DFT results

Crystal; Space group; Case; Theory; Remark; Result; observed
SnSiCo6Ge4; P6/mmm, hexagonal; -; DFT (LDA); doubtful: it includes the strain energy of another functional's geometry; formation enthalpy -0.34 eV/atom; -
Cs2TcBr4I2(101) surface; I4/mmm, tetragonal; thickness t = 12.4 Å; r²SCAN+SOC; -; E_vac − E_F 5.18 eV; -
CaMg3O4; Pmmm; neutral O vacancy (site 3 of 3), 32-atom cell, from the pure elements; hybrid DFT (HSE06); -; E_form 6.79 eV; -
L10 VRh(110) surface; -; thickness t = 9.5 Å; BEEF-vdW; -; electronic DOS in a window of about ±0.2 eV centered on the Fermi energy 1.153 states/eV per atom; -
AgCu9; Pmmm; -; r²SCAN-L; -; electronic DOS in a window of about ±0.2 eV centered on the Fermi energy 0.288 states/eV per atom; -
MgY2Pd3Al4; P-4m2, tetragonal; Pt_Pd defect (8-fold site), 1-in-12 replacement; DFT (PBEsol); -; ΔE_sub -0.58 eV; -
LiAg2BiCl6; R3; -; DFT (r2SCAN); -; "a 6.819 Å; c 18.12 Å"; -
B2 RuAl; Pm-3m, cubic; Mg_Ru defect, 1-in-32 replacement; DFT (PBEsol); -; electronic DOS in a window of about ±0.4 eV centered on the Fermi energy 0.733 states/eV per atom; -
Cu4In4Te3SeS4; P1, triclinic; -; B3LYP+SOC; -; average volume per atom 26.6 Å³ per atom; -
Cd6ZnSTe6; P1, triclinic; Al_Cd defect (site 3 of 6), 1-in-12 replacement; DFT (PBEsol); -; ΔE_sub 0.76 eV; -
RuIrCo; I4mm, tetragonal; Au_Ru defect, 1-in-9 replacement; r²SCAN+rVV10; -; ΔE_sub 0.81 eV; -
Ru4NiSi5(100) surface; C2/m, monoclinic; thickness t = 11.7 Å; DFT (r2SCAN); -; E_vac − E_F 4.88 eV; -
MgTa3Fe8; Cm; neutral Fe vacancy (site 2 of 4), 36-atom cell; hybrid DFT (HSE06); -; "net spin magnetisation per cell 48.66 Bohr magnetons; max. atomic spin moment m_s 2.912 Bohr magnetons"; -
PdIn(001) surface; P213, cubic; thickness t = 10.4 Å; TM; -; E_vac − E_F 4.34 eV; -
BaSr4InAl5; P-6m2; -; HISS; -; electronic DOS in a window of about ±0.4 eV centered on the Fermi energy 0.493 states/eV per atom; -
alpha-Ti; P63/mmc; (10-11) surface, 19.8 Å film; MEAM (force field); -; specific surface energy 2.36 J/m^2; Ti (P63/mmc): mean surface energy = 1.7 J/m²
Pd4GeSe8; R-3m, rhombohedral; H_i (q = 0) defect, supercell size: 26 atoms; DFT (r2SCAN); -; maximum host-atom displacement 0.558 Å; -
Ti8V4Pd3Au; Cm, monoclinic; -; DFT (r2SCAN); -; "mean bond length at the Au site for 12-fold coordination 2.789 Å; mean bond length at the Pd site for 12-fold coordination 2.767 Å"; -
ZrPdNiSn; F-43m; neutral Ni-on-Sn antisite, 32-atom cell, from the pure elements; SevenNet-0 (machine-learned potential); -; E_form 0.60 eV; -
CaNi4Si6; I-42m; -; r²SCAN+rVV10; -; average volume per atom 13.9 Å³ per atom; -
Fe5Ni6Cu; Cmmm; (010) surface, 5.3 Å film; DFT (PBEsol); -; specific surface energy 2.79 J/m^2; -
La2IrPd3Ga4; P-4m2; neutral Pd-on-La antisite, 30-atom cell; DFT (r2SCAN); -; "mean outward relaxation of the nearest neighbours around the defect -0.035 Å; maximum host-atom displacement 0.184 Å"; -
KNaEuNbO5; P4/nmm, tetragonal; -; DFT (PBEsol); -; average volume per atom 14.6 Å³ per atom; -
Si2CGe; Cm; neutral Si vacancy (site 8 of 8), 48-atom cell; r²SCAN+SOC; -; electronic DOS in a window of about ±0.4 eV centered on the Fermi energy 0.140 states/eV per atom; -